the decomposition Si2Cl6* → SiCl2SiCl3* + Cl* over Ni-terminated δ-Ni2Si(100), indexed with b < a < c was studied in rev-vdW-DF2 (remark: this method missed its lab check; the saddle is mainly another motion than the bond's breaking), where its activation barrier from the adsorbed reactant equals 0.27 eV and its energy of the transition state relative to the gas-phase reactant equals -0.83 eV. An O atom (neighbours Ga at 1.84 Å (which has 4 O), Zn at 1.95 Å (4 O), In at 2.19 Å (6 O); 3.5 Å from the defect) at an O vacancy holding one H (charge -1; as H on metal; the missing O was bonded to 1 In, 1 Ga and 2 Zn; nearest metals In at 1.9 Å, Ga at 1.9 Å, Zn at 2.4 Å, Zn at 2.4 Å and Zn at 3.4 Å) in amorphous mixed oxide of indium, gallium and zinc in the atomic proportions 2:1:3 was studied in DFT-r2SCAN (remark: not checked against measurements; a learned potential made the glass; it may ionize in a larger cell; metals trap two of the electrons, and in HSE06 such forms are almost never as stable as charge +1; without the cell's charged background, about 0.2 eV higher per unit of positive charge; with the core hole its sign may differ), where its initial-state O 1s binding-energy shift (relative to its element's mean in the defect-free film) equals -0.22 eV and its initial-state O 1s binding-energy shift (relative to the same atom without the defect) equals -0.88 eV. Within DFT-r2SCAN, the S_Mo substitutional defect at the (103) symmetric [010]-tilt grain boundary in C11b MoSi2 (areal solute density 1/0.99 nm⁻²) (remark: not checked against measurements) is found to have a Rice-Wang change in the work of separation per solute atom (negative if embrittling) (solute at its most stable site on either fracture surface) of -5.31 eV, a change in the work of separation per area (solute at its most stable site on either fracture surface) of -0.86 J/m² and a free-surface segregation energy from a substitutional site in bulk MoSi2 (negative if bound) (solute at its most stable site on either fracture surface) of -6.48 eV. InGaZnO4 (space group R3m) doped with 1.4×10²¹ cm⁻³ H on 2.78% of the O sites (crystal with Ga and Zn in separate layers, periodic array of neutral dopants, site beside 1 Ga and 3 Zn, at the undoped r2SCAN lattice, site symmetry m, no spin-orbit coupling) was studied in LAK on r²SCAN geometries (remark: not checked against measurements), where its band velocity relative to the undoped band's (corrected for the array's band folding, at the Fermi surface) equals 0.90, its spectral weight kept by the unfolded band (at the Fermi surface) equals 90 %, its share of the band on H (at the Fermi surface) equals 0.6 % and its share of the band on the replaced atom before doping (at the Fermi surface) equals 1.2 %. Cu substituting for Zn in ZnO (zinc(II) oxide) (charge +1, spin 1, about C1 symmetry, nucleus: Zn with 4 O at 1.95 to 2.05 Å, 3.22 Å from the atom with the most spin) was studied in DFT-HSE06 (remark: the isotropic part lacks core polarization), where its isotropic ⁶⁷Zn hyperfine coupling a equals -3.69 MHz and its axial ⁶⁷Zn hyperfine coupling b (A∥ = a + 2b) equals 0.48 MHz. Within DFT (LDA), the antipolar Pbca phase of ZrO2 (epitaxially strained to the (111) plane of the polar phase at -3% biaxial strain, in its own lowest-energy orientation) (remark: not checked against measurements) is found to have an energy relative to the polar Pca21 film of -21.9 meV per formula unit. Within optB88-vdW//r²SCAN+rVV10, the reaction [C6H6N]* + Ru(EtCp)2 → EtCp* + [C6H6N]Ru(EtCp) (Ru(EtCp)2 = bis(ethylcyclopentadienyl)ruthenium) at a full inhibitor layer of aniline (bound by aniline + OH* → C6H6N* + H2O; 4.2 per nm²), less one molecule per cell, on Cu2O(100) with 5.6×10¹⁴ cm⁻² bridging OH (copper native oxide model) (surface cell area 1.43 nm²) (remark: not checked against measurements; a surface atom is drawn up, over an unknown barrier; from a constrained structure, not a true saddle) is found to have a transition-state energy (relative to the separated reactants) of 3.79 eV and an activation barrier (from the adsorbed state) of 4.79 eV. LaIr5 (space group P6/mmm, no. 191) (r2SCAN-optimized geometry) was studied in r²SCAN + SOC + Boltzmann transport with a constant mean free path (remark: the same calculation in r2SCAN missed its lab check), where its ordinary weak-field Hall coefficient at 295 K (negative if electron-like) (field along a) equals 1.31 ×10⁻¹⁰ m³/C, its ordinary weak-field Hall coefficient at 295 K (negative if electron-like) (field along c) equals 3.58 ×10⁻¹⁰ m³/C and its ordinary weak-field Hall coefficient at 295 K (negative if electron-like) (averaged over directions) equals 2.07 ×10⁻¹⁰ m³/C. Within r²SCAN with semicore states, an O atom (bonded to 3 In at 2.06 to 2.13 Å) in amorphous In-Ga oxide (In:Ga = 3:1) (defect-free, quenched sample 2) (remark: such values missed their lab check; a learned potential made the glass) is found to have a quadrupole coupling C_Q of ¹⁷O of 3.22 MHz. Within binary-encounter-Bethe (BEB) theory on Hartree-Fock orbitals with an ωB97M-V threshold, gaseous SeH(vinyl) (name: hydrido(vinyl)selenium) (remark: not checked against measurements) is found to have an electron-impact ionization rate coefficient (Maxwellian electrons, kT = 2 eV) of 4.5e-16 m³/s, an electron-impact ionization rate coefficient (Maxwellian electrons, kT = 3 eV) of 3e-15 m³/s, an electron-impact ionization rate coefficient (Maxwellian electrons, kT = 5 eV) of 1.6e-14 m³/s and an electron-impact ionization rate coefficient (Maxwellian electrons, kT = 10 eV) of 7.4e-14 m³/s. A Mo interstitial defect in tetragonal BTO (space group P4mm, no. 99) (growth conditions chosen to minimise the dopant's formation energy, Mo chemical potential 0 eV referenced to the element) was studied in r²SCAN with HSE06 band edges (remark: the perfect host is probably unstable at 0 K; a lower state may be missing; an unsure finite-size correction; not checked against measurements), where its formation energy with Fermi level at valence band top (charge +6) equals -7.71 eV. Within DFT (LDA), layered hexagonal (held flat) GaN with Mg on 4.17% of the cation sites and Hf on 4.17% of the cation sites (stress-free, one quasi-random Ga44Mg2Hf2N48 cell) (remark: not checked against measurements) is found to have an energy relative to the wurtzite phase of 411.2 meV per formula unit. Within PBE0-D3(BJ), gaseous MoO2(acac)2 (acac: acetylacetonate) is found to have a shortest Mo-O distance (centre to ligand) of 1.675 Å, a longest Mo-O distance (centre to ligand) of 2.219 Å, an intrinsic atomic orbital charge on the central Mo of 1.80 e and a Bader charge on the central Mo of 2.79 e. Al(CH3CH(CH2)CH3)2Br* → Al(CH3CH(CH2)CH3)Br* + CH3CH(CH2)CH3* on the Al-terminated Al3Ti(110) surface was studied in r²SCAN+rVV10//rev-vdW-DF2 (remark: this method puts whole depositions too far uphill), where its reaction energy (each species adsorbed separately) equals -0.18 eV. Within CCSD(T)//ωB97X-D3(BJ), the gas-phase dissociative electron attachment e⁻ + GeHMeCl → GeHCl⁻ + CH3 (remark: not checked against measurements) is found to have a thermochemical threshold energy at 0 K of 0.47 eV. Within PBEsol + Boltzmann transport with a constant mean free path, SrAl2Ge2 (space group P-3m1, no. 164) (r2SCAN-optimized geometry) (remark: not checked against measurements; it has a gap, or nearly one, in some functional, so may be no metal) is found to have a transverse orbital magnetoresistance Δρ/ρ (averaged over three axes, with field times mean free path at 100 T nm) of 2.6 %, a transverse orbital magnetoresistance Δρ/ρ (averaged over three axes, with field times mean free path at 1000 T nm) of 98 %, a longitudinal orbital magnetoresistance Δρ/ρ (averaged over three axes, with field times mean free path at 100 T nm) of 0.86 % and a longitudinal orbital magnetoresistance Δρ/ρ (averaged over three axes, with field times mean free path at 1000 T nm) of 16 %. wurtzite-type Al0.83Sc0.17N with gallium substituted on 33.3% of the cation sites (fully relaxed Al24Ga16Sc8N48 supercell, one special quasi-random structure) was studied in DFT-HSE06 (remark: this method missed its lab check), where its calculated band gap (counting any defect levels) equals 4.53 eV. A surface Ru atom (bonded to O and 9 Ru, and to C of the adsorbate; 1.1 Å below the adsorbate-free surface's top heavy atom; one of 2 alike) beside intact adsorbed CH2 on Ru(0001), with a quarter layer of O in hcp hollows (2×2) (coverage 0.99 per nm²) was studied in RPBE ΔSCF on r²SCAN+rVV10 geometries, where its core-level Ru 3d5/2 binding energy (from the Fermi level, calibrated to one measured line) equals 280.12 eV and its core-level Ru 3d5/2 binding-energy shift (relative to the substrate's own line) equals 0.13 eV. Interstitial Co in zinc-blende GaAs (space group F-43m) was studied in DFT-HSE06 (remark: a lower state may be missing; a further charge may be stable; this method missed its lab check), where its highest stable charge equals 1 e and its lowest stable charge equals 0.00 e. Ga-doped SiGe (F-43m, 6.25% of Si sites substituted, 1.5×10²¹ cm⁻³) (ordered alloy phase, periodic dopants in the neutral charge state, undoped r2SCAN lattice vectors, spin-orbit effects omitted) was studied in LAK on r²SCAN geometries (remark: not checked against measurements), where its number of free holes per dopant equals 1. Within r²SCAN with semicore states, an O atom (bonded to 4 In at 2.12 to 2.29 Å) in amorphous mixed oxide of indium, gallium and zinc in the atomic proportions 10:1:1 (quenched structure 2, no defects) (remark: such values missed their lab check; a learned potential made the glass) is found to have a quadrupole coupling C_Q of ¹⁷O of -2.94 MHz. Within ωB97X-D3(BJ), the product complex of the gas-phase reaction HfCp2Cl2 + Si(NH2)3 → HfCp2Cl + SiCl(NH2)3 (doublet; second reactant: a molecular model of a K centre, which is a threefold Si with an unpaired electron; surface modeled: silicon nitride) is found to have a Hf-Cl distance (bond that the reaction breaks) of 4.09 Å, a Hf-Cl Mayer bond order (bond that the reaction breaks) of 0.00, a Si-Cl distance (bond that the reaction forms) of 2.06 Å and a Si-Cl Mayer bond order (bond that the reaction forms) of 1.13. the gas-phase reaction cymene → cyclo[C(C(CH3)2)CHCHC(CH3)CHCH] + H (cymene: p-cymene) was studied in RPBE//PBE0-D3(BJ) (remark: not checked against measurements), where its reaction enthalpy at 298 K equals 325.2 kJ/mol. Pd3In (space group Pm-3m, no. 221) was studied in RPBE (remark: not checked against measurements), where its electron-phonon coupling constant λ equals 0.253, its transport electron-phonon coupling constant λ_tr equals 0.261 and its logarithmic average phonon energy ω_log equals 9.16 meV. Within ωB97X-D3(BJ), gaseous BiI3 (name: bismuth triiodide) is found to have a zero-point energy of 0.047 eV. Within DFT-r2SCAN, a Zn atom (neighbours O at 1.85, 1.89 and 1.92 Å; nearest metal Zn at 2.77 Å; 2.44 Å from the defect) at an O vacancy (charge +2; the missing O was bonded to 1 In and 3 Zn; nearest metals Zn at 2.4 Å, Zn at 2.4 Å, Zn at 2.4 Å, In at 2.6 Å and Zn at 3.1 Å) in amorphous In-Ga-Zn oxide (In:Ga:Zn = 1:1:4) (remark: such values missed their lab check; a learned potential made the glass; includes a lasting rearrangement of the glass) is found to have a quadrupole coupling C_Q of ⁶⁷Zn of 54.8 MHz and a field-gradient asymmetry η of 0.36. Within PBEsol on HSE06 geometries, a pair made of a Ga vacancy defect and F substituting for N in GaN (gallium(III) nitride) (charge +1, spin 1, about Cs symmetry, nucleus: Ga with 4 N at 1.93 to 1.95 Å, 1.93 Å from the atom with the most spin, mean of 2 alike) (remark: the ground state is unsure; the isotropic part lacks core polarization) is found to have an isotropic ⁶⁹Ga hyperfine coupling a of -41.5 MHz and an axial ⁶⁹Ga hyperfine coupling b (A∥ = a + 2b) of 0.89 MHz. Ca-Sn co-doped wurtzite AlN with 4.17% Ca and 4.17% Sn on the cation sites (cell and ions relaxed to zero stress, one Al44Ca2Sn2N48 SQS cell, single ferroelectric domain) was studied in r²SCAN+rVV10, where its clamped-ion piezoelectric constant e33 equals -0.44 C/m², its internal-strain part of the piezoelectric constant e33 equals 1.99 C/m² and its clamped-ion elastic constant C33 equals 448 GPa. oxygen adatom on amorphous Ta2O5 with a surface OH density of 4.7 per nm² (adsorbate loading of 0.79 per nm²) was studied in r²SCAN+rVV10 (remark: not checked against measurements; one small patch, and a learned potential made the glass; the surface is metastable, as it has a lower form; a bond of the surface opens), where its adsorption energy (negative if bound) equals -2.19 eV and its adsorption energy (against half a free O2 molecule) equals 0.64 eV. a 180° wall with an (010) wall plane in the polar o-phase (Pca2_1) of Zr0.75Hf0.25O2 (with the tetragonal pattern reversed and the polar layers in register, which is locally Pbca, cations ordered with one Hf in each 12-atom cell) was studied in DFT-PBEsol (remark: not checked against measurements), where its wall energy equals -20.4 mJ/m², its barrier for the whole wall to move one step (with oxygen crossing the cation plane) equals 209.9 mJ/m² and its change in polarization across the wall (with oxygen crossing the cation plane) equals 133.2 μC/cm². Within DFT-r2SCAN, interstitial Ti in β-Si3N4 (space group P63/m) (net spin 2 μB at charge +2 and 3 μB at charge +1) (remark: such barriers missed their lab check, and real ones can be far lower) is found to have a classical capture barrier from the configuration-coordinate curves (hole capture at charge +1) of 1.18 eV and a Marcus capture barrier (hole capture at charge +1) of 1.23 eV. Within DFT-r2SCAN, a pair made of a H interstitial defect and C substituting for O in o-hafnia (space group Pca21, no. 29) (charge -3, at a 4-fold site of O, C1 symmetry, local vibrational mode: the 3rd highest of 4) is found to have a share of the mode's kinetic energy (on the defect's H) of 0.90, a share of the mode's kinetic energy (on an O 2.25 Å from the defect's H) of 0.03 and a share of the mode's kinetic energy (on an O 2.28 Å from the defect's H) of 0.02.